compound; symmetry; functional; result
La2Pt3CuSn4; P-4m2, tetragonal; r2SCAN meta-GGA; "copper 3d occupation number per atom 9.7; occupied Cu 3d band center relative to the Fermi level -3.03 eV; tin 5s occupation number per atom 1.4; occupied Sn 5s band center relative to the Fermi level -7.90 eV; tin 5p occupation number per atom 2.8; occupied Sn 5p band center relative to the Fermi level -3.27 eV"
C26H40FeN2O2; P-1, triclinic; r2SCAN+rVV10; "carbon 2p occupation number per atom 2.9; centre of gravity of the occupied C 2p states with respect to the top of the valence band -5.60 eV; oxygen 2p occupation number per atom 4.7; centre of gravity of the occupied O 2p states with respect to the top of the valence band -3.51 eV"
Y2PdCuAl4; Amm2, orthorhombic; r2SCAN meta-GGA; "aluminum 3p occupation number per atom 2.3; occupied Al 3p band center relative to the Fermi level -2.92 eV"
K3ScSi2O7; P63/mmc; r2SCAN meta-GGA; "potassium 3p occupation number per atom 6.0; centre of gravity of the occupied K 3p states with respect to the top of the valence band -11.86 eV; scandium 3d occupation number per atom 1.2; centre of gravity of the occupied Sc 3d states with respect to the top of the valence band -2.92 eV; silicon 3p occupation number per atom 0.9; centre of gravity of the occupied Si 3p states with respect to the top of the valence band -3.90 eV"
CsB3O3F2(OH)2; P21/c; r2SCAN meta-GGA; "oxygen 2p occupation number per atom 4.9; centre of gravity of the occupied O 2p states with respect to the top of the valence band -2.62 eV; fluorine 2p occupation number per atom 5.6; centre of gravity of the occupied F 2p states with respect to the top of the valence band -3.02 eV"
Y3NiSe2; Immm, orthorhombic; r2SCAN meta-GGA; "yttrium 4d occupation number per atom 2.1; occupied Y 4d band center relative to the Fermi level -2.69 eV; nickel 3d occupation number per atom 8.9; occupied Ni 3d band center relative to the Fermi level -1.96 eV; selenium 4p occupation number per atom 4.7; occupied Se 4p band center relative to the Fermi level -4.38 eV"
CuCoBrCl3; P1, triclinic; r2SCAN+U+rVV10; "chlorine 3p occupation number per atom 5.5; centre of gravity of the occupied Cl 3p states with respect to the top of the valence band -2.39 eV"
Y2ZrIn3; P4/mmm, tetragonal; r2SCAN meta-GGA; "yttrium 4d occupation number per atom 2.1; occupied Y 4d band center relative to the Fermi level -1.81 eV; zirconium 4d occupation number per atom 3.1; occupied Zr 4d band center relative to the Fermi level -1.52 eV; indium 5s occupation number per atom 1.1; occupied In 5s band center relative to the Fermi level -5.87 eV"